Calculated properties

crystal & space group & theory & remark & result \\
\hline
ZrPt2Al4 & No. 62 & r2SCAN meta-GGA & - & interband ε_2 at 3 eV 16; interband ε_2 at 5 eV 8.0 \\
IrIn3Sn & No. 12 & r2SCAN meta-GGA & - & CIELAB lightness 80; CIELAB red-green coordinate a* 0.00; b* value 1; colour coordinate C* (CIELAB) 1 \\
La2Pt2SbP & No. 156 & r2SCAN meta-GGA & - & interband ε_2 at 3 eV 12; interband ε_2 at 5 eV 7.3 \\
MgIr2Ga3 & No. 65 & r2SCAN meta-GGA & - & atomic volume 17.8 Å³/atom \\
BaGaGe & No. 187 & r2SCAN meta-GGA & - & DOS at the Fermi level 0.42 per eV per atom \\
YbPdTl & No. 189 & r2SCAN meta-GGA & metallic, and in good metals electrons carry most of the heat & bulk-to-shear modulus ratio 2.82; speed of sound (longitudinal) 3.02 km/s; speed of sound (transverse waves) 1.48 km/s; average speed of sound 1.66 km/s; Debye temperature 176 K; minimum lattice thermal conductivity 0.42 W/(m·K) \\
ScMg3In4 & No. 139 & r2SCAN meta-GGA & - & real permittivity ε′ at 633 nm -16; Im(ε) at 633 nm 33 \\
LaAm3N4 & Cmmm & HSE06 hybrid DFT & - & calculated single-spin-channel band gap 1.43 eV \\